Calculated properties

At the one-shot HSE06 on r²SCAN+rVV10 orbitals and geometries level, a free-standing (100) film of 8 cation layers cut from tetragonal (P42/nmc) HfO2 (indexed on a 3.6 × 3.6 × 5.2 Å cell, with 3 × (O replaced by NH) on each face per 37 Å² cell) (remark: not checked against measurements; it may have no barrier to the lower form; sensitive to the arrangement of H; only metastable; the k-mesh can miss a band edge) shows a bulk-referenced electron affinity (average of the two surfaces) of -0.20 eV.
According to one-shot HSE06 on r²SCAN+rVV10 orbitals and geometries, an unsupported (011) nanosheet comprising 8 cationic layers of orthorhombic Pca21-Hf0.5Zr0.5O2 (P ∥ c, alternating Hf/Zr planes, 1 HF(ads)/37 Å² on each face) (remark: not checked against measurements; it may have no barrier to the lower form; sensitive to the arrangement of H; only metastable; the k-mesh can miss a band edge) has an electron affinity (EA) based on the bulk conduction band edge, on the face with positive polarisation charge of 1.98 eV and an electron affinity χ of the negatively poled surface, referenced to the bulk conduction band minimum of 3.91 eV.
At the r²SCAN+rVV10 level, a free-standing (101) film of 8 cation layers cut from polar orthorhombic (Pca21) ZrO2 (polar axis c, with 3 HF taken up on each face per 37 Å² cell) (remark: not checked against measurements; it may have no barrier to the lower form; sensitive to the arrangement of H; only metastable; the k-mesh can miss a band edge) shows an electron affinity (EA) based on the bulk conduction band edge, on the face with positive polarisation charge of 1.38 eV and an electron affinity χ of the negatively poled surface, referenced to the bulk conduction band minimum of 3.59 eV.
According to r²SCAN+rVV10, a free-standing TiO2(100) thin film (rutile, P42/mnm, 6 cation layers) (biaxially strained by -2%, no adsorbates) (remark: not checked against measurements; the k-mesh can miss a band edge) has a bulk-referenced electron affinity (average of the two surfaces) of 5.54 eV.